[DFT (r2SCAN)] CoLaGe2 (Cmcm): germanium 4s occupation number per atom = 1.4, occupied Ge 4s band centre relative to EF = -8.68 eV, germanium 4p occupation number per atom = 2.8, occupied Ge 4p band centre relative to EF = -2.97 eV